{"formula": "Mg3CuAu12", "sg": "#123", "xc": "r2SCAN", "interband ε2 averaged over 800–2500 nm": 21}
{"formula": "ScHf5Co6", "sg": "#65", "xc": "r2SCAN", "avg. Bader charge (Sc) [e]": 1.49, "avg. Bader charge (Hf) [e]": 1.37, "avg. Bader charge (Co) [e]": -1.39}
{"formula": "V3W3Mo", "sg": "#2", "xc": "r2SCAN", "remark": "metallic, and in good metals electrons carry most of the heat", "Pugh's ratio B/G": 2.89, "P-wave velocity VP [km/s]": 5.40, "transverse elastic wave velocity vt [km/s]": 2.63, "average sound velocity [km/s]": 2.96, "Debye temperature θD [K]": 359, "minimum lattice contribution to the thermal conductivity [W/mK]": 0.99}
{"formula": "SrSi23", "sg": "#223", "xc": "r2SCAN", "V/N [Å3/atom]": 22.2}
{"formula": "Ba2SbSe3", "sg": "#71", "xc": "r2SCAN+rVV10", "principal EFG component Vzz at the Ba site [×10²¹ V/m²]": 3.50, "ηQ(Ba)": 0.07, "Ba quadrupolar coupling constant CQ (absolute value) [MHz]": 20.0, "highest Ba NQR frequency [MHz]": 9.99, "principal EFG component Vzz at the Sb site [×10²¹ V/m²]": -26.0, "ηQ(Sb)": 0.45}
{"formula": "CaNi6Cu6", "sg": "#71", "xc": "r2SCAN", "density of states at the Fermi energy [per eV per atom]": 0.63}
{"formula": "NbW3Be8", "sg": "#156", "xc": "r2SCAN", "total DOS at the Fermi energy calculated with SOC [per eV per atom]": 0.26, "SOC-corrected cohesive energy [eV per atom]": 5.25}
{"formula": "Y(HSeO3)(SeO3)·2H2O", "sg": "#19", "xc": "r2SCAN+rVV10", "mean Y Bader volume [Å³]": 11.9, "mean H Bader volume [Å³]": 1.7, "mean Se Bader volume [Å³]": 16.2, "mean O Bader volume [Å³]": 15.7}
{"formula": "Sr2CuAu3As4", "sg": "#115", "xc": "r2SCAN", "total DOS at the Fermi energy calculated with SOC [per eV per atom]": 0.33}
{"formula": "WTe2", "sg": "#160", "xc": "r2SCAN+rVV10", "valence-band separation Ev1 − Ev2 [eV]": 1.02}
{"formula": "GaV2O5", "sg": "C2/c", "xc": "r2SCAN+U", "calculated derivative of the smallest direct gap with respect to ln V [eV]": -2.19, "d(log moment)/d(log volume)": 0.26, "bulk modulus of elasticity [GPa]": 150}
{"formula": "Y5CoIn2", "sg": "#55", "xc": "r2SCAN", "V/N [Å3/atom]": 26.6}
{"formula": "KBiSnI6", "sg": "#149", "xc": "r2SCAN+rVV10", "avg. Bader charge (K) [e]": 0.83, "avg. Bader charge (Bi) [e]": 1.23, "avg. Bader charge (Sn) [e]": 1.00, "avg. Bader charge (I) [e]": -0.51}
{"formula": "BaPd2Ag10", "sg": "#69", "xc": "r2SCAN", "Pd quadrupolar coupling constant CQ (absolute value) [MHz]": 101, "highest Pd NQR frequency [MHz]": 26.7}
{"formula": "BaPdRhO6", "sg": "#149", "xc": "r2SCAN", "O 2p electron count per atom (filled states)": 4.8, "occupied O 2p band center relative to the valence band maximum [eV]": -2.97}
{"formula": "TaVO4", "sg": "#109", "xc": "r2SCAN+U", "in-plane (ab) hole effective mass [m_e]": 4.0, "c-axis hole effective mass [m_e]": 12}